Simulation summary

Task: estimate the binary-encounter-Bethe (BEB) theory on Hartree-Fock orbitals with an ωB97M-V threshold result for gaseous Zn(NEt2)2 (name: bis(diethylamido)zinc) (remark: not checked against measurements).
Answer: total electron ionization cross section at 8 eV 0.282 Å², total electron ionization cross section at 10 eV 1.19 Å², total electron ionization cross section at 12 eV 2.02 Å², total electron ionization cross section at 15 eV 4.29 Å², total electron ionization cross section at 20 eV 10.1 Å² and total electron ionization cross section at 30 eV 19.1 Å²